compound; space group; functional; result
C14H18Cl2N2Pd; P-1; r2SCAN+rVV10; "G-modulus 5.6 GPa; modulus of elasticity in tension 14.7 GPa; Poisson's coefficient ν 0.30; D_calc 1.82 g/cm^3; inverse volume compressibility 10.8 GPa; elastic anisotropy index Aᵁ 3.7"
ordered Hf0.5Zr0.5In; Cmmm; r²SCAN; "average QTAIM atomic volume of Hf 18.9 Å3; average QTAIM atomic volume of Zr 18.1 Å3; average QTAIM atomic volume of In 24.8 Å3"
Co5Li7O12; P-1; r2SCAN+U; atomic volume 8 Å³ per atom
CoCuY2; P2_1/m; r²SCAN; ρ × λ (worst axis) 35.7 ×10⁻¹⁶ Ω m²
C5H7N11O6; P-1; r2SCAN+rVV10; "shortest H–N bond length 1.01 Å; shortest C–H bond length 1.08 Å; shortest O–N bond length 1.22 Å; shortest C–N bond length 1.30 Å; smallest nitrogen–nitrogen separation d_min 1.33 Å; smallest carbon–carbon separation d_min 1.38 Å"
C24H32Lu2O22; P-1; r2SCAN+rVV10; "shortest H–O bond length 0.97 Å; shortest H–C bond length 1.08 Å; shortest C–O bond length 1.25 Å; smallest carbon–carbon separation d_min 1.38 Å; shortest Lu–O bond length 2.19 Å"
BrHRa; P4/nmm; r2SCAN+rVV10; "calculated smallest direct band-gap energy E_g,dir 3.70 eV; calculated band gap with SOC 3.67 eV"
AsN2SnZr4; P-6m2; r²SCAN; "elastic constant C11 251 GPa; elastic constant C12 101 GPa; elastic constant C13 114 GPa; elastic constant C33 287 GPa; elastic constant C44 113 GPa"